According to r2SCAN+SOC, Ta3TiVN5 (P3m1) has a volume of 10 Å³/atom.